Computed values

r²SCAN predicts that cubic AuCr₂Se₄ (Fd3̄m, #227) (300 K) has a frequency below which heat is carried (50%) of 26 cm-1 and a frequency below which heat is carried (90%) of 104 cm-1.